Calculations on K4Br3Cl [Im-3m] with DFT-PBEsol yield a hole mass (harmonic mean over directions) of 1.023 m_e, a shear modulus (Hill average) of 10.02 GPa, a Young's modulus (Hill average) of 25.59 GPa, an elastic constant C11 of 45.83 GPa and an elastic constant C12 of 5.83 GPa.
With PBE+D3(BJ), we obtain for H₂Sb₂TiO₆ [No. 164] (on the lattice of H2Sb2ZrO6) (remark: doubtful) a hole mass (harmonic mean over directions) of 2.576 m_e.
Calculations on SiGe [P21/m] (-1.2% biaxial strain in the (001) plane) with DFT-PBEsol (remark: doubtful: the gap is so narrow that the bands may be inverted) yield a hole mass (harmonic mean over directions) of 0.153 m_e.
With DFT-PBEsol, we obtain for monoclinic tungstic oxide [No. 14] (+1.6% biaxial strain in the (001) plane, other dimensions held) (remark: doubtful) a hole mass (harmonic mean over directions) of 1.691 m_e.
With DFT-PBEsol, we obtain for caustic soda (NaOH) [No. 57] (+0.75% biaxial strain in the (010) plane) a hole mass (harmonic mean over directions) of 1.340 m_e.
With DFT-PBEsol, we obtain for the magnesium zinc oxide MgZn₃O₄ [No. 8] (+4.5% biaxial strain in the (001) plane, other dimensions held) a hole mass (harmonic mean over directions) of 0.523 m_e.
Calculations on the magnesium cadmium tungsten oxide MgCdW₂O₈ [No. 3] with DFT (r2SCAN) (remark: doubtful) yield a hole mass (harmonic mean over directions) of 2.340 m_e.
Calculations on manganese selenophosphate (MnPSe₃) [No. 148] with rev-vdW-DF2 (remark: doubtful) yield a hole mass (harmonic mean over directions) of 1.061 m_e.
With DFT-PBE, we obtain for the hafnium zirconium oxide HfZr₃O₈ [No. 115] (+3% biaxial strain in the (001) plane, other dimensions held) (remark: doubtful) a hole mass (harmonic mean over directions) of 1.415 m_e.
Calculations on the sodium magnesium fluoride Na₂MgF₄ [No. 139] with PBE+D3(BJ) yield a hole mass (harmonic mean over directions) of 3.478 m_e, a shear modulus (Hill average) of 32.85 GPa, a Young's modulus (Hill average) of 82.89 GPa, an elastic constant C11 of 119.5 GPa and an elastic constant C12 of 20.86 GPa.
With vdW-DF-C09, we obtain for Y₂Al₅BN₈ [No. 156] (at 6 GPa) a hole mass (harmonic mean over directions) of 0.821 m_e.
Calculations on the calcium zinc phosphide CaZn₂P₂ [No. 164] (+2% biaxial strain in the (0001) plane) with PBEsol+D3(BJ) yield a hole mass (harmonic mean over directions) of 0.243 m_e, an energy relative to the unstrained cell of 7.833 meV/atom and a mean in-plane stress, positive in tension of 3.627 GPa.
With DFT-PBEsol, we obtain for Sn₂SiGeO₈ [No. 44] a hole mass (harmonic mean over directions) of 1.373 m_e.
With DFT (r2SCAN), we obtain for Sb₂WO₆ [No. 41] (+1% biaxial strain in the (010) plane) a hole mass (harmonic mean over directions) of 1.862 m_e.
With DFT (LDA), we obtain for baddeleyite-type hafnium dioxide (-0.5% biaxial strain in the (010) plane) (remark: doubtful) a hole mass (harmonic mean over directions) of 2.721 m_e.
With rSCAN, we obtain for the indium scandium nitride In₅ScN₆ [No. 146] (on the lattice of In5AlN6) a hole mass (harmonic mean over directions) of 0.433 m_e.